Computed values

r2SCAN+rVV10 gives the Fm-3m HfN(100)/F-43m BN(100) interface (remark: this method failed a lab check: work of separation) a work of separation (WoS) of 3.12 J/m^2.